DFT results

Formula	Space group	Case	Functional	Result
NbMo2C2	R-3m	-	DFT (r2SCAN)	density of electronic states g(E) within roughly 0.2 eV on either side of the Fermi level 0.496 states/eV per atom
HfPdSb	P-62m	+1% isotropic strain within the (0001) plane	DFT-PBEsol	density of electronic states g(E) within roughly 0.2 eV on either side of the Fermi level 0.742 states/eV per atom; total energy per atom referenced to zero strain 1.551 meV atom⁻¹; avg. in-plane stress (+ = tension) 1.433 GPa
VRu2TiN4	P3m1	-	DFT-PBEsol	density of electronic states g(E) within roughly 0.2 eV on either side of the Fermi level 0.446 states/eV per atom
1T-TaS2	P-3m1	-	hybrid DFT (HSE06)	density of electronic states g(E) within roughly 0.2 eV on either side of the Fermi level 0.374 states/eV per atom; mean Fermi velocity ⟨v_F⟩ 6.883 10⁵ m/s
TiAg	Pm-3m	-	DFT-PBEsol	density of electronic states g(E) within roughly 0.2 eV on either side of the Fermi level 0.955 states/eV per atom; mean Fermi velocity ⟨v_F⟩ 2.867 10⁵ m/s; spin polarization near the Fermi level -2.09 %; largest local magnetic moment (spin contribution) 0.751 Bohr magnetons
ScIr2Ga4	R-3m	-	LDA (VWN)	density of electronic states g(E) within roughly 0.2 eV on either side of the Fermi level 0.487 states/eV per atom
Sn2GeCuSe4	Pm	-	rVV10	density of electronic states g(E) within roughly 0.2 eV on either side of the Fermi level 0.526 states/eV per atom
Mo2IrPt5	Amm2	+2% biaxial strain in (001), no Poisson relaxation	DFT (r2SCAN)	density of electronic states g(E) within roughly 0.2 eV on either side of the Fermi level 0.741 states/eV per atom; total energy per atom referenced to zero strain 23.40 meV atom⁻¹; avg. in-plane stress (+ = tension) 11.91 GPa
Pt2Cu3Al5	P4/mmm	+2.4% uniaxial strain along [110]	DFT-PBEsol	density of electronic states g(E) within roughly 0.2 eV on either side of the Fermi level 0.282 states/eV per atom; total energy per atom referenced to zero strain 2.254 meV atom⁻¹; uniaxial stress (tension positive) 2.634 GPa
Mn3FeHg2Al2	Fmmm	on the lattice of Mn3FeZn2Al2	WC	density of electronic states g(E) within roughly 0.2 eV on either side of the Fermi level 0.553 states/eV per atom; spin polarization near the Fermi level -45.37 %; largest local magnetic moment (spin contribution) 2.455 Bohr magnetons
Tl8Al	I4/mmm	keeping the In8Al lattice	rev-vdW-DF2	density of electronic states g(E) within roughly 0.2 eV on either side of the Fermi level 0.425 states/eV per atom
Hf3B2N	P-3m1	ε_[0001] = +2.4%, uniaxial	DFT-PBEsol	density of electronic states g(E) within roughly 0.2 eV on either side of the Fermi level 0.298 states/eV per atom; total energy per atom referenced to zero strain 6.637 meV atom⁻¹; uniaxial stress (tension positive) 6.642 GPa